Simulation summary

When LaMoSbO6 (P312) is calculated with CHGNet 0.3.0 (machine-learned potential) (remark: without LO-TO splitting), the highest phonon wavenumber at q = 0 (without LO–TO splitting) is 577 cm^-1. When Co5Ni3 (I-4m2) is calculated with MACE-MPA-0 (machine-learned potential) (remark: without LO-TO splitting), the highest phonon wavenumber at q = 0 (without LO–TO splitting) is 249 cm^-1. We ran DFT-PBEsol on InCuSc2O4 (P-6m2) (remark: without LO-TO splitting) and found that its highest phonon wavenumber at q = 0 (without LO–TO splitting) is 712 cm^-1. When C36H30N4 (P-1) (at 2 GPa) is calculated with HSE06+D3(BJ) (remark: without LO-TO splitting), the highest phonon wavenumber at q = 0 (without LO–TO splitting) is 3285 cm^-1. We ran EAM (force field) on W2Co3Ni3 (R32) (remark: without LO-TO splitting) and found that its highest phonon wavenumber at q = 0 (without LO–TO splitting) is 340 cm^-1. We ran PET-OMat-S (machine-learned potential) on Cr2AlN (P63/mmc) (remark: without LO-TO splitting) and found that its highest phonon wavenumber at q = 0 (without LO–TO splitting) is 586 cm^-1. We ran SevenNet-l3i5 (machine-learned potential) on Fe2NiAl2B2 (Cmmm) (remark: without LO-TO splitting) and found that its highest phonon wavenumber at q = 0 (without LO–TO splitting) is 719 cm^-1. We ran PET-OMat-S (machine-learned potential) on Sr2Pt3LiSn4 (P-4m2) (remark: without LO-TO splitting) and found that its highest phonon wavenumber at q = 0 (without LO–TO splitting) is 340 cm^-1. We ran DFT-PBEsol on Ga8Te3Se (Amm2) (remark: without LO-TO splitting) and found that its highest phonon wavenumber at q = 0 (without LO–TO splitting) is 140 cm^-1. We ran DFT-PBEsol on Ti3Pd4 (I4/mmm) (remark: without LO-TO splitting) and found that its highest phonon wavenumber at q = 0 (without LO–TO splitting) is 268 cm^-1. We ran PET-OMat-S (machine-learned potential) on Sr2AgGa (R3m) (remark: without LO-TO splitting) and found that its highest phonon wavenumber at q = 0 (without LO–TO splitting) is 158 cm^-1. We ran DFT-PBEsol on YbAu3B2 (P6/mmm) (remark: without LO-TO splitting) and found that its highest phonon wavenumber at q = 0 (without LO–TO splitting) is 484 cm^-1. When Zn5HgSe3Te3 (P3m1) is calculated with SevenNet-l3i5 (machine-learned potential) (remark: without LO-TO splitting), the highest phonon wavenumber at q = 0 (without LO–TO splitting) is 196 cm^-1. We ran PET-OMAD-S (machine-learned potential) on Pb7Si2C3 (P3m1) (remark: without LO-TO splitting) and found that its highest phonon wavenumber at q = 0 (without LO–TO splitting) is 631 cm^-1. When Hg4Ag5 (I4/mmm) is calculated with SevenNet-0 (machine-learned potential) (remark: without LO-TO splitting), the highest phonon wavenumber at q = 0 (without LO–TO splitting) is 102 cm^-1. When MnRhTe (F-43m) is calculated with SOGGA (remark: without LO-TO splitting), the highest phonon wavenumber at q = 0 (without LO–TO splitting) is 215 cm^-1. We ran MACE-MPA-0 (machine-learned potential) on BaMgCu5P2 (P4/mmm) (remark: without LO-TO splitting) and found that its highest phonon wavenumber at q = 0 (without LO–TO splitting) is 305 cm^-1. We ran PET-OMAD-S (machine-learned potential) on PdPtLiZn (I4/mmm) (remark: without LO-TO splitting) and found that its highest phonon wavenumber at q = 0 (without LO–TO splitting) is 451 cm^-1. When Nb2MnIr2NiAl2 (P-4m2) is calculated with hybrid DFT (HSE06) (remark: without LO-TO splitting), the highest phonon wavenumber at q = 0 (without LO–TO splitting) is 360 cm^-1. We ran DFT (r2SCAN) on MgZn2O3 (P3m1) (-1.2% uniaxial strain along [11-20]) (remark: without LO-TO splitting) and found that its highest phonon wavenumber at q = 0 (without LO–TO splitting) is 635 cm^-1. We ran MACE-MPA-0 (machine-learned potential) on Pt5Rh3 (R-3m) (remark: without LO-TO splitting) and found that its highest phonon wavenumber at q = 0 (without LO–TO splitting) is 210 cm^-1. When K5AgO2Po (P4/mmm) is calculated with WC (remark: without LO-TO splitting), the highest phonon wavenumber at q = 0 (without LO–TO splitting) is 527 cm^-1. We ran DFT-PBEsol on Ir2PtAl3 (P4/mmm) (remark: without LO-TO splitting) and found that its highest phonon wavenumber at q = 0 (without LO–TO splitting) is 410 cm^-1. When LiRa2ReO6 (Fm-3m) is calculated with PET-MAD-S 1.6 (machine-learned potential) (remark: without LO-TO splitting), the highest phonon wavenumber at q = 0 (without LO–TO splitting) is 699 cm^-1.